Simulation summary

Calculations on ordered Sn0.25Si0.75 (R-3m) with GFN1-xTB (tight binding) yield a volume of 24.1 Å³ per atom.